r2SCAN+rVV10 run on a free-standing (001) film of 3 cation layers cut from polar orthorhombic (Pca21) ZrO2, polar axis c, with 2 H2O taken up on each face and 1 × (H⁺ taken off on the positive face and H⁺ added on the negative face) per 27 Å² cell (remark: not checked against measurements) finished: cation interlayer distance d_1,2, counted from the positive polar face = 2.545 Å, cation interlayer distance d_2,3, counted from the positive polar face = 2.523 Å
r2SCAN+rVV10 run on a free-standing (001) film of 6 cation layers cut from monoclinic (P21/c) Hf0.5Zr0.5O2, Hf and Zr in alternate planes, with 2 HF taken up on each face per 27 Å² cell (remark: not checked against measurements; sensitive to the arrangement of H) finished: cation interlayer distance d_1,2, counted from the higher-vacuum-level face = 2.623 Å, cation interlayer distance d_2,3, counted from the higher-vacuum-level face = 2.607 Å, cation interlayer distance d_3,4, counted from the higher-vacuum-level face = 2.611 Å, cation interlayer distance d_4,5, counted from the higher-vacuum-level face = 2.611 Å, cation interlayer distance d_5,6, counted from the higher-vacuum-level face = 2.642 Å
r2SCAN+rVV10 run on unsupported 2-cation-layer (010) slab cleaved from ferroelectric o-HfO2 (Pca21), polar axis c, with 2 H2O taken up on each face per 26 Å² cell (remark: not checked against measurements) finished: vertical distance from cation layer 1 to cation layer 2, counted from the surface and averaged over the upper and lower faces = 2.304 Å